DFT results

formula, space group, system, functional, remark, result
P diffusion along the coincidence interface of Ir(111) with O-terminated α-quartz SiO2(0001), -, "matched at 13:4 surface cells, rotated by 13.9°, SiO2 strained by -0.4% and -0.4%", RPBE, "the same calculation in r2SCAN missed its lab check; an idealized interface; metastable, as the host can rebuild around the defect", "total activation energy for diffusion along [-101] 1.57 eV; total activation energy for diffusion along [1-21] 1.57 eV; activation energy difference relative to bulk diffusion, along the easiest direction -0.48 eV; lowest grain-boundary diffusion activation energy relative to bulk, including the segregation energy -3.89 eV"
alpha-Al2O3, No. 167, "Al-site Ca neighboring a H interstitial, charge +2, spin 1, about C1 symmetry, nucleus: Al with 6 O at 1.80 to 2.12 Å, 5.85 Å from the atom with the most spin", PBEsol on HSE06 geometries, -, ∫(ρ↑ − ρ↓) dV over the atom's Voronoi cell -0.002 electrons
"freestanding (0001)-oriented film of wurtzite ZnO (P63mc, 7 cation layers thick)", -, "2×2 cell, 2 OH⁻ on the positive face and 2 H⁺ on the negative face, 1 Mg substituting Zn per 36 Å² cell, dopants in the middle layers", r2SCAN+rVV10, not checked against measurements, "mean bond-vector displacement upon doping in cation plane 1, counted from the positive polarization face 0.00 Å; mean bond-vector displacement upon doping in cation plane 2, counted from the positive polarization face 0.00 Å; mean bond-vector displacement upon doping in cation plane 3, counted from the positive polarization face 0.01 Å; mean bond-vector displacement upon doping in cation plane 4, counted from the positive polarization face 0.01 Å; mean bond-vector displacement upon doping in cation plane 5, counted from the positive polarization face 0.01 Å; mean bond-vector displacement upon doping in cation plane 6, counted from the positive polarization face 0.00 Å"
monoclinic ZrO2, No. 14, "Zr-site Nb neighboring Zr-site Sr, charge 0, spin 1/2, about C1 symmetry, nucleus: Zr with 7 O at 2.03 to 2.48 Å, 2.04 Å from the atom with the most spin", HSE06, this charge is never the stable one; the isotropic part is numerically unsure by about 3 MHz; the isotropic part lacks core polarization, ⁹¹Zr hyperfine interaction tensor eigenvalue closest to zero 13.5 MHz; intermediate-magnitude principal value of the ⁹¹Zr hyperfine tensor 14.8 MHz; A(⁹¹Zr) principal value (largest in magnitude) 16.5 MHz